{"formula": "α-Al2O3", "sg": "R-3c", "case": "C on Al's site next to Mg on Al's site, charge +3, spin 3/2, about C1 symmetry", "xc": "DD-PBE0 on HSE06 geometries", "remark": "the ground state is unsure", "spin population summed over all Al atoms [electrons]": -0.07, "spin population summed over all C atoms [electrons]": 0.00, "spin population summed over all Mg atoms [electrons]": 0.00, "spin population summed over all O atoms [electrons]": 3.06}
{"formula": "wurtzite AlN", "sg": "P63mc", "case": "Mg on Al's site next to Mg on Al's site, charge +1, spin 3/2, about C1 symmetry", "xc": "PBEsol on HSE06 geometries", "remark": "not a gapped ground state in this method", "spin population summed over all Al atoms [electrons]": 0.05, "spin population summed over all Mg atoms [electrons]": 0.07, "spin population summed over all N atoms [electrons]": 2.88}